Computed values

crystal	system	method	remark	coverage-induced change in adsorption energy from the clean surface (positive if weaker) [eV]
chd adsorbed on Mo(110) precovered with 2.3 (Cp) per nm²	1.75 nm² cell, chd: 1,3-cyclohexadiene	optB88-vdW//rev-vdW-DF2	the same calculation in rev-vdW-DF2 missed its lab check on clean surfaces; the clean surface's cell may differ in width	0.40
atomic B on B-precovered Rh(111) (23.5 B/nm²)	slab cell with a surface area of 1.57 nm²	rev-vdW-DF2	this method missed its lab check on clean surfaces; the surface itself rearranges; the layer has a lower arrangement that the search missed; the search may have missed a lower arrangement of the layer; the clean surface's cell may differ in width	-0.24
SiHCl₃ adsorbate on a NiSi(111) slab with Ni/Si termination and 1.9 preadsorbed C5H5 per nm²	slab cell with a surface area of 1.54 nm²	rev-vdW-DF2	this method missed its lab check on clean surfaces; the clean surface's cell may differ in width	-0.09
RhCl(CO) adsorbed on Si-terminated MnP-type RhSi(011) (axes b < a < c) precovered with 3.8 Cl per nm²	1.58 nm² cell	rev-vdW-DF2	this method missed its lab check on clean surfaces; an adsorbed state may be short-lived	0.14
AlH(CH₃) adsorbed on (110)-oriented, Al/Rh-terminated RhAl after prior adsorption of 7.9 CH₃ per nm²	slab cell with a surface area of 1.01 nm²	rev-vdW-DF2	this method missed its lab check on clean surfaces; the surface itself rearranges; the layer rearranges into a higher form than its reference, and a lower one may exist; a bond is so stretched that an adsorbate may be little more than its pieces	1.37
CH3CH2O adsorbed on Ru(0001) precovered with 1.3 dmpd per nm²	1.59 nm² cell, dmpd: 2,4-dimethylpentadienyl	RPBE//rev-vdW-DF2	the same calculation in rev-vdW-DF2 missed its lab check on clean surfaces; the clean surface's cell may differ in width	0.28
SiH4 adsorbed on Si-terminated NbSi2(10-12) precovered with 5.2 I per nm²	1.53 nm² cell	r2SCAN+rVV10//rev-vdW-DF2	the same calculation in rev-vdW-DF2 missed its lab check on clean surfaces; the layer rearranges into a higher form than its reference, and a lower one may exist; an adsorbed state may be short-lived	0.54
Co(iPr-amd)2 adsorbed on Si-terminated CoSi2(111) precovered with 0.7 iPr-amd per nm²	1.49 nm² cell, iPr-amd: N,N'-diisopropylacetamidinate	RPBE//rev-vdW-DF2	the same calculation in rev-vdW-DF2 missed its lab check on clean surfaces; may be bound too weakly, as this method favours another spin; it binds differently on the clean surface	2.02
OH adsorbed on a (111) iridium surface already carrying 1.9 acetylacetonate groups per square nanometer	1.61 nm² cell, acac: acetylacetonate	RPBE//rev-vdW-DF2	the same calculation in rev-vdW-DF2 missed its lab check on clean surfaces; the clean surface's cell may differ in width	-0.13
Si₂H₆ adsorbed on Si-terminated IrSi(011) (b < a < c) precovered with 7.6 Si nm⁻²	slab cell with a surface area of 1.57 nm²	RPBE//rev-vdW-DF2	the same calculation in rev-vdW-DF2 missed its lab check on clean surfaces; an adsorbed state may be short-lived; it may split as it lands; it binds differently on the clean surface	-0.06
Cu(dmap)2 adsorbed on Al-terminated θ-CuAl2(001) precovered with 5.5 C2H5 per nm²	1.83 nm² cell, dmap: 1-dimethylamino-2-propoxide	RPBE//rev-vdW-DF2	the same calculation in rev-vdW-DF2 missed its lab check on clean surfaces; the surface itself rearranges; the layer rearranges into a higher form than its reference, and a lower one may exist; an adsorbed state may be short-lived; it may split as it lands; a bond is so stretched that an adsorbate may be little more than its pieces; the clean surface was searched harder than the layer	5.66
Si₂Cl₆ adsorbed on the mixed cobalt/silicon-terminated (100) face of CoSi already covered with 6.8 chlorine atoms per square nanometer	slab cell with a surface area of 1.17 nm²	r2SCAN+rVV10//rev-vdW-DF2	the same calculation in rev-vdW-DF2 missed its lab check on clean surfaces; an adsorbed state may be short-lived; the slab's lower magnetic state isn't used; it binds differently on the clean surface	1.35
TiF4 adsorbed on Al-terminated Al3Ti(110) precovered with 15.0 F per nm²	1.4 nm² cell	optB88-vdW//rev-vdW-DF2	the same calculation in rev-vdW-DF2 missed its lab check on clean surfaces; the surface itself rearranges; an adsorbed state may be short-lived; the layer has a lower arrangement that the search missed; may include a further rebuilding of the surface; it binds differently on the clean surface	2.01
RuF5 adsorbed on Al-terminated RuAl(100) precovered with 11.2 F per nm²	1.07 nm² cell	r2SCAN+rVV10//rev-vdW-DF2	the same calculation in rev-vdW-DF2 missed its lab check on clean surfaces; the surface itself rearranges; the layer rearranges into a higher form than its reference, and a lower one may exist; it may split as it lands	3.29
Si2H6 adsorbed on Si-terminated tetragonal MoSi2(112) precovered with 2.4 (CH3)3CN per nm²	1.65 nm² cell	RPBE//rev-vdW-DF2	the same calculation in rev-vdW-DF2 missed its lab check on clean surfaces; the clean surface's cell may differ in width	0.02
adsorbed Si₂H₆ on the silicon-terminated (101̄2) surface of TaSi₂ already bearing 7.9 CH₃ per square nanometer	slab cell with a surface area of 1.53 nm²	optB88-vdW//rev-vdW-DF2	the same calculation in rev-vdW-DF2 missed its lab check on clean surfaces; the surface itself rearranges; an adsorbed state may be short-lived; it may split as it lands; an adsorbate has partly split; the layer has a lower arrangement that the search missed; it binds differently on the clean surface	0.77
CoCl adsorbed on the mixed aluminum/cobalt-terminated (110) face of CoAl already covered with 6.6 hydrogen atoms per square nanometer	slab cell with a surface area of 0.91 nm²	optB88-vdW//rev-vdW-DF2	the same calculation in rev-vdW-DF2 missed its lab check on clean surfaces; the program warned about an electronic state	0.13
TiBr4 adsorbed on Si-terminated C54-TiSi2(111) precovered with 3.7 N(CH3)2 per nm²	1.36 nm² cell	rev-vdW-DF2	this method missed its lab check on clean surfaces; an adsorbed state may be short-lived; it binds differently on the clean surface	0.28
adsorbed MoO₂Cl₂ on the silicon-terminated (110) surface of Mo₃Si already bearing 3.7 N(CH₃)₂ per square nanometer	slab cell with a surface area of 1.35 nm²	rev-vdW-DF2	this method missed its lab check on clean surfaces; the layer rearranges into a higher form than its reference, and a lower one may exist; it may split as it lands; the search may have missed a lower arrangement of the layer	0.44
SiH₂I₂_ad on the Si termination of tetragonal WSi₂(112) already bearing O adatoms at an areal density of 12.9 nm⁻²	slab cell with a surface area of 1.24 nm²	rev-vdW-DF2	this method missed its lab check on clean surfaces; the surface itself rearranges; it may split as it lands; may include a further rebuilding of the surface; it binds differently on the clean surface	-0.17